Computed values

- LiYReH6 (F-43m): r²SCAN E_form -0.37 eV atom⁻¹